Crystal & System & Method & Remark & Result \\
\hline
gas-phase reaction Mo(iBu)Cl5 → MoCl5 + iBu & - & a collision-limit estimate on ωB97M(2)//PBE0-D3(BJ) & not checked against measurements & log₁₀ of the upper-bound high-pressure-limit rate coefficient in s⁻¹ at 200 °C 11.3; log₁₀ of the upper-bound high-pressure-limit rate coefficient in s⁻¹ at 300 °C 12.9 \\
amorphous InGaZnO_x (In/Ga/Zn molar ratio 1/2/1) & O atom (bonded to 3 In and 1 Ga; 3.90 Å from the defect) at interstitial H (charge -1; as a hydroxyl; nearest metals In at 2.5 Å, In at 2.6 Å, In at 2.6 Å, Ga at 2.9 Å and In at 3.0 Å) & LAK on r2SCAN geometries & such values missed their lab check; a learned potential made the glass; it may ionize in a larger cell; metals trap two of the electrons, and in HSE06 such forms are almost never as stable as charge +1; includes a lasting rearrangement of the glass & ¹⁷O quadrupole coupling constant (C_Q) 1.20 MHz \\
aqueous conversion of [Ga(C3H6NO2)(H2O)4]²⁺ (octahedral, singlet, ligand bound by 1 amine N and 1 carboxyl O) to [Ga(C3H7NO2)(OH)(H2O)4]²⁺ (octahedral, singlet, ligand bound by 1 carboxyl O, protonated at amine N) & balanced by liquid water; ligand, in any protonation state: L-alaninate & PBE0-D3(BJ)/SMD//B3LYP-D4 with no outer waters & not checked against measurements & change in standard Gibbs free energy at 25 °C 4.2 kJ/mol \\
Mo(110) (clean surface) & pentakis(dimethylamido)tantalum adsorbed, 1.12 nm² cell & transition-state theory on rev-vdW-DF2//r2SCAN+rVV10 & this method missed its lab check on desorption; the adsorbed molecule has a nearly broken bond & E_a(molecular desorption, 250 °C) in the Arrhenius rate law 2.19 eV; lg(k_des/s⁻¹), molecular desorption, T = 150 °C -3.8; lg(k_des/s⁻¹), molecular desorption, T = 250 °C 1.2; lg(k_des/s⁻¹), molecular desorption, T = 350 °C 4.5; lg(k_des/s⁻¹), molecular desorption, T = 450 °C 7.0 \\
an isolated pair of neutral B and Kr atoms & lowest electronic state found, relative to the separate atoms & scalar-relativistic LDA & not checked against measurements & two-body interaction energy at 0.4 Å separation 783.3 eV; two-body interaction energy at 0.45 Å separation 568.3 eV; two-body interaction energy at 0.5 Å separation 421.5 eV; two-body interaction energy at 0.6 Å separation 247.7 eV; two-body interaction energy at 0.7 Å separation 156.6 eV; two-body interaction energy at 0.8 Å separation 102.0 eV \\
wurtzite-structure Al₀.₇₅Sc₀.₂₅N with 8.33% of its cation sites occupied by La & (0001) film at +2% biaxial strain, one quasi-random Al32Sc12La4N48 cell & DFT (r2SCAN) & not checked against measurements & longitudinal sound velocity v_33^D 8.22 km/s \\
slab model of the orthorhombic Pbcn Hf₀.₅Zr₀.₅O₂ (010) surface (free-standing, 6 cation layers) & indexed on a 4.9 × 5.7 × 5.2 Å cell, Hf and Zr in alternate planes, bare & r2SCAN+rVV10 & not checked against measurements & mean QTAIM charge of the cations in cation plane 1 from the surface with the higher vacuum level 2.60 e; mean QTAIM charge of the cations in cation plane 2 from the surface with the higher vacuum level 2.67 e; mean QTAIM charge of the cations in cation plane 3 from the surface with the higher vacuum level 2.68 e; mean QTAIM charge of the cations in cation plane 4 from the surface with the higher vacuum level 2.68 e; mean QTAIM charge of the cations in cation plane 5 from the surface with the higher vacuum level 2.67 e; mean QTAIM charge of the cations in cation plane 6 from the surface with the higher vacuum level 2.60 e \\
ZnO & substitutional Er on the Zn site (Er_{Zn}), charge +1 & DFT-PBEsol & - & on-site force constant of Er along the softest direction 16.8 eV/Å²; intermediate principal value of the onsite force-constant tensor Φ_ii of the erbium atom 21.2 eV/Å²; on-site IFC of Er (stiffest axis) 21.2 eV/Å² \\
Si₂₈B₆P₄O₇₅ glass (a borophosphosilicate with Si, B and P in the atomic proportions 14:3:2) & reaction B-O + H2O → B-OH + H-O of one molecule with one B-O bond, at one 1.36 Å bond picked for a low product, with the attacked B bonded to 3 O, and the leaving O to 1 B and 1 Si at an angle of 149° to the bond & r2SCAN on r2SCAN+rVV10 geometries & the same calculation in r2SCAN+rVV10 missed its lab check on reaction energies; the glass is a bond-switching model; other bonds change too & overall reaction energy from the free gas molecule and guest-free glass to the product (negative if downhill) -0.73 eV \\
SiOCN (amorphous, 11 at% H, model formula Si₄₀O₄₀N₁₈C₁₀H₁₄) & reaction Si-O + NH3 → Si-NH2 + H-O of one molecule with one Si-O bond, at one 1.62 Å bond picked as typical, with the attacked Si bonded to 3 O and 1 N, and the leaving O to 2 Si at an angle of 120° to the bond, at the transition state & r2SCAN+rVV10 & the glass is a bond-switching model; the attacked bond doesn't fully break & imaginary normal-mode frequency with the remainder of the glass matrix immobilized 292 1/cm; Si–O distance for the scissile bond (attacked to departing atom) 1.82 Å; distance between the attacked Si and the N of the molecule 1.78 Å; N(molecule)–H(transferred) distance 1.69 Å; r(leaving O···transferred H) 1.04 Å \\
amorphous In-Ga-Zn oxide (In:Ga:Zn = 5:1:6) & Zn atom (bonded to 5 O; to 4 O without the defect; 3.27 Å from the defect) at interstitial H (charge -1; as a hydroxyl; nearest metals Zn at 2.4 Å, Zn at 2.5 Å, In at 2.5 Å, Zn at 2.5 Å and In at 2.9 Å) & DFT (r2SCAN) & not checked against measurements; a learned potential made the glass; metals trap two of the electrons, and in HSE06 such forms are almost never as stable as charge +1; includes a lasting rearrangement of the glass; without the cell's charged background, about 0.2 eV higher per unit of positive charge; with the core hole its sign may differ & initial-state Zn 1s core-level binding energy shift relative to the Zn average in the defect-free film -0.25 eV; initial-state zinc 1s core-electron binding energy minus that of the same atom without the defect -0.33 eV \\
gas-phase reaction HfCl3(OiPr) → HfCl3 + OiPr & - & a collision-limit estimate on ωB97M-V//PBE0-D3(BJ) & not checked against measurements & log₁₀ of the upper-bound high-pressure-limit rate coefficient in s⁻¹ at 200 °C -38.8; log₁₀ of the upper-bound high-pressure-limit rate coefficient in s⁻¹ at 300 °C -28.8; log₁₀ of the upper-bound high-pressure-limit rate coefficient in s⁻¹ at 400 °C -21.8 \\